Calculated properties

compound, symmetry, system, observed, functional, remark, result
orthorhombic BaAu, No. 62, -, -, r2SCAN meta-GGA, -, E_form -0.8 eV atom⁻¹
chalcopyrite CuInS2, No. 122, -, -, "an optimally tuned hybrid (PBE-based, with a spin-orbit correction)", -, excess of the minimum direct energy gap over Eg as predicted by the optimally tuned hybrid 0.00 eV
triclinic Bi24PdSb7S48, No. 1, (101)-oriented surface, -, r2SCAN+rVV10, may be polar, surface energy γ 0.4 J/m²
tetragonal ordered Ag2Te0.5S2.5, No. 87, -, -, r2SCANh, -, cell volume per atom 19 A^3/atom
triclinic Cs24Cr7VO28, No. 1, -, -, HSE06 hybrid DFT, -, calculated electronic band gap 2.9 eV
orthorhombic TmCuGa, No. 44, -, -, r2SCAN meta-GGA, -, G 58 GPa; tensile modulus 145 GPa
K2AuSb, Cmcm, -, -, r2SCAN meta-GGA, -, net spin moment 0.0 μ_B/atom
CdI2-type MgI2, -, -, "density = 4.43 g/cm³ (hexagonal), cohesive energy = 180 kcal/mol", r2SCAN+rVV10, -, density ρ 4.49 g/cc; decomposition energy ΔEd (compound minus competing phases) -654 meV atom⁻¹; crystal binding energy relative to isolated atoms 2.80 eV atom⁻¹
orthorhombic LiRh3, No. 44, (010)-oriented surface, -, "learned potential, on a structure that it relaxed and DFT didn't", -, "H adsorption energy from a machine-learned potential (geometry optimized with that potential, not DFT) -0.893 eV"
tetragonal ordered Hg0.25Cd0.75Te, No. 121, -, "Hg0.25Cd0.75Te (alloy, F-43m): optical gap = 1.15 eV (film, electrodeposited as x = 0.72, annealed at 300 C with Hg loss, optical absorption)", HSE06 hybrid DFT, -, calculated electronic band gap 1.1 eV
LiSi2N3, Cmc21, -, -, r2SCAN+rVV10, -, energy gain upon hole self-trapping 0.34 eV; STH level depth 1.24 eV
tetragonal BaSr3Ti4O12, No. 107, silver interstitial, -, "the study of a defect (r2SCAN, against HSE06's band edges)", -, "ΔEf of the defect at midgap under optimal growth conditions for its formation 4.64 eV; formation energy of the interstitial with the Fermi level at midgap, referenced to the pure element 4.64 eV"